Computed values

Nb3Au2 [I4/mmm], +3% uniaxial strain along [100], other dimensions held by DFT-r2SCAN => min. optical phonon freq. at Γ (imag. as negative) 82.11 cm⁻¹
LaAl2Si2 [P-3m1] by DFT-r2SCAN => density of states within about 0.2 eV of the Fermi energy 0.365 states/eV per atom
ZnMnO3 [R-3, #148] by DSH => highest spin magnetic moment among all atomic sites 2.970 μB
Sc3C2 [R-3c, #167] by PET-OMAD-S (machine-learned potential) => bulk modulus B0 133 GPa
HfZrMoGa [P4mm, #99] by HISS => average volume per atom 18.6 A^3/atom
TiCo2Pt [P4/mmm, #123], biaxially strained by -2.25% in the (001) plane, cell otherwise fixed by LDA (VWN) => net magnetic moment μ 0.00 μB per atom
Cs3Tl2InO6 [C2/m, #12] by DSH => calculated min. direct gap 3.466 eV
TaNbS2Se2 [P3m1, #156] by HSE06+D3(BJ) => ΔEf -1.10 eV/atom
NiAs-type scandium monotelluride [P6_3/mmc, #194], +1.5% [11-20] uniaxial strain by DFT-PBEsol => min. optical phonon freq. at Γ (imag. as negative) 119.6 cm⁻¹
LiLu2NbO6 [R3, #146] by AM05 => average volume per atom 12.7 A^3/atom
La4Se3SCl4 [Pm, #6] by DFT-r2SCAN (remark: without LO-TO splitting) => ω_max(Γ) 244 cm⁻¹
dinickel germanide [P6_3/mmc, #194] by DFT-r2SCAN => cell length a 3.980 Å, c-axis length 5.031 Å, ρ 9.144 g/cm3, ⟨dNN⟩ 2.370 Å [lab value: a = 3.95, c = 5.04 Å (NiAs type, composition may deviate from nominal)]
SrH2SeS [P3m1] by r²SCAN+D3(BJ) => average volume per atom 22.9 A^3/atom
B1 cadmium(II) sulfide, (001) in-plane biaxial strain of +1% by evGW@r²SCAN => calculated band gap 1.25 eV [lab value: unstrained CdS (phase not stated): band gap 2.4 eV (direct, bulk)]
TiTaAlC [P-3m1, #164] by HSE12s => density of states within about 0.2 eV of the Fermi energy 0.213 states/eV per atom
CsAgHfF6 [P312, #149] by HSE06+BSE => Eb (lowest direct exciton) 3.221 eV
alpha-Sn [Fd-3m], -1% biaxial strain in the (110) plane by DFT (LDA) => density of states within about 0.2 eV of the Fermi energy 0.052 states/eV per atom, energy relative to the unstrained structure 1.771 meV/atom, ⟨σ∥⟩ (tension positive) -0.866 GPa
W3Zn2CdAl6 [Fmmm, #69] by DFT-HSE06 => density of states within about 0.4 eV of the Fermi energy 0.065 states/eV per atom
HfTi3Pd2 [P4mm, #99] by DFT-PBEsol => elastic stiffness constant C33 179.6 GPa, elastic stiffness constant C44 85.76 GPa, Drude plasma energy ħω_p averaged over directions 4.201 eV, free-carrier plasma energy in the ab plane 4.507 eV, Drude ħω_p (c-axis component) 3.508 eV, direction-averaged ρλ 12.16 10⁻¹⁶ Ω m²
V2SiO5 [I4_1/amd, #141] by MACE-MPA-0 (machine-learned potential) => bulk modulus B0 168 GPa
RuNi3Si8 [Pm-3m, #221], (001) in-plane biaxial strain of +1.6% by DFT-HSE06 => density of states within about 0.4 eV of the Fermi energy 0.174 states/eV per atom
MgZnSSe [R3m, #160] by DFT-PBEsol => ΔEf -1.03 eV/atom
CsKS [P4_2/mmc, #131], in the CsRbS lattice by GAM => calculated band gap 1.41 eV
Ta3In [P4/mmm, #123], (100) in-plane biaxial strain of -1.2% by DFT-PBEsol (remark: without LO-TO splitting) => ω_max(Γ) 186 cm⁻¹
YZrAg4 [Cmmm] by DFT-PBEsol => min. optical phonon freq. at Γ (imag. as negative) 19.68 cm⁻¹, total EPC strength λ 0.165, electronic mean free path at T = 300 K 11.40 nm
ZrHfPt [P4/nmm, #129] by AM05 => ΔEf -0.74 eV/atom
Ba4BiCl5 [Immm, #71] by DFT-r2SCAN (remark: without LO-TO splitting) => ω_max(Γ) 177 cm⁻¹
Sr2RhZn [R3m, #160] by DFT-r2SCAN => average volume per atom 32.5 A^3/atom
RuRhNiAl3 [P4mm, #99] by DFT-r2SCAN => basal-plane resistivity due to electron-phonon scattering at 300 K 8.356 μΩ·cm, 300 K lattice-scattering resistivity along c 8.292 μΩ·cm, total EPC strength λ 0.162, electronic mean free path at T = 300 K 26.09 nm
iron disilicide [Fm-3m, #225], (111) in-plane biaxial strain of +0.5% by MACE-MPA-0 (machine-learned potential) => min. optical phonon freq. at Γ (imag. as negative) 259.9 cm⁻¹
ScAlN2 [P-4m2, #115], biaxially strained by +2% in the (110) plane, cell otherwise fixed by DFT-r2SCAN => energy relative to the unstrained structure 10.70 meV/atom, ⟨σ∥⟩ (tension positive) 6.931 GPa
BaPt4Ga [F-43m] by DFT-r2SCAN => average volume per atom 19.3 A^3/atom